- GaAl7N8 in Cm, #8, H_N, ordered alloy, Wyckoff position 4b coordinated by 3 Al and 1 Ga atoms at 1.90 Å on average: DD-RSH-CAM charge-state transition level (2+/0) referenced to the VBM 3.55 eV, charge-state transition level (2+/0) under the CBM 2.44 eV, charge-state transition level (0/−) referenced to the VBM 5.11 eV, charge-state transition level (0/−) under the CBM 0.88 eV, charge-state transition level (−/2−) referenced to the VBM 5.66 eV, charge-state transition level (−/2−) under the CBM 0.33 eV
- InGaZnO4 in P2/m, #10, P_O, ordered-cation cell, O site, neighbours 2 Ga + 2 Zn, d_avg = 2.03 Å, M = 0 μB (q = +1), M = 1 μB (q = 0), metastable at q = +1: HSE06 hybrid DFT (remark: one charge is never the lowest (negative U)) charge-state transition level (+/0) referenced to the VBM 2.24 eV, charge-state transition level (+/0) under the CBM 0.78 eV
- Ta on Zr's site beside an adatom of H in free-standing monolayer 1T-ZrS2: HSE06 hybrid DFT (remark: depends on the cell's size; the same atoms are lower as another defect; such values missed their lab check) charge-state transition level (0/−) referenced to the VBM 2.13 eV, charge-state transition level (0/−) under the CBM -0.08 eV, ε(0/-1) vs. vacuum -4.97 eV
- Fe on W's site in free-standing monolayer 2H-WS2: r2SCAN+rVV10 + SOC (remark: such values missed their lab check) charge-state transition level (−/2−) referenced to the VBM 2.13 eV, charge-state transition level (−/2−) under the CBM -0.42 eV, ε(-1/-2) vs. vacuum -3.59 eV
- oxygen substituting for sulfur in a free-standing black-phosphorus-like puckered SnS monolayer: r2SCAN+rVV10 + SOC (remark: one charge is never the lowest in HSE06 (negative U); an unsure charge correction; such values missed their lab check) charge-state transition level (2+/+) referenced to the VBM -0.05 eV, charge-state transition level (2+/+) under the CBM 1.83 eV, ε(+2/+1) vs. vacuum -5.01 eV
- diamond-cubic Ge in Fd-3m, P on Ge's site: DD-RSH-CAM + a hydrogenic model with r2SCAN's band mass (remark: an unsure finite-size correction; spin-orbit coupling matters here, and is left out; too shallow, from the light mass at Γ; not converged with the cell's size; this method missed its lab check) charge-state transition level (+/0) referenced to the VBM 0.71 eV, charge-state transition level (+/0) under the CBM 0.00 eV; vs experimental value: Ge (Fd-3m): defect level below the conduction band = 0.0126 eV (for P, donor, substitutional), defect level below the conduction band = 12 meV (for P, donor ground state)
- Zn substituting for Sn in free-standing monolayer 1T-SnS2: rev-vdW-DF2 (remark: the same atoms are lower as another defect; one charge is never the lowest in HSE06 (negative U); an unsure charge correction; its spin or shape changed in this method; such values missed their lab check) charge-state transition level (2+/+) referenced to the VBM 0.15 eV, charge-state transition level (2+/+) under the CBM 1.33 eV, ε(+2/+1) vs. vacuum -6.79 eV
- ScAl7N8 in Cm, Be on Sc's site, an ordered alloy: DD-RSH-CAM (remark: a lower state may be missing; the carriers may be the host's own; a charge may not be stable; this method missed its lab check) charge-state transition level (+/0) referenced to the VBM 0.26 eV, charge-state transition level (+/0) under the CBM 5.76 eV
- hexagonal BN, In_B: DD-RSH-CAM charge-state transition level (+/0) referenced to the VBM 1.23 eV, charge-state transition level (+/0) under the CBM 5.50 eV, charge-state transition level (0/2−) referenced to the VBM 4.94 eV, charge-state transition level (0/2−) under the CBM 1.79 eV
- bromellite (BeO), In_Be: G0W0@r2SCAN + r2SCAN relaxation energies (remark: an unsure finite-size correction; the host's gap may be too narrow; not converged with the cell's size; not checked against measurements) charge-state transition level (−/3−) referenced to the VBM 9.98 eV
- β-Ga2O3 in C2/m, #12, Ti_i: DD-RSH-CAM + a hydrogenic model with r2SCAN's band mass (remark: a lower state may be missing; less sure for a partly filled d or f shell; the host's gap may be too wide; this method missed its lab check) charge-state transition level (2+/+) referenced to the VBM 5.62 eV, charge-state transition level (2+/+) under the CBM 0.12 eV, charge-state transition level (+/0) referenced to the VBM 5.71 eV, charge-state transition level (+/0) under the CBM 0.03 eV
- Sn on In's site beside a vacancy of Se in free-standing monolayer InSe: dielectric-dependent range-separated hybrid r2SCAN (remark: such values missed their lab check) charge-state transition level (+/0) referenced to the VBM 1.59 eV, charge-state transition level (+/0) under the CBM 1.59 eV, ε(+1/0) vs. vacuum -5.36 eV, charge-state transition level (0/−) referenced to the VBM 2.13 eV, charge-state transition level (0/−) under the CBM 1.05 eV, ε(0/-1) vs. vacuum -4.82 eV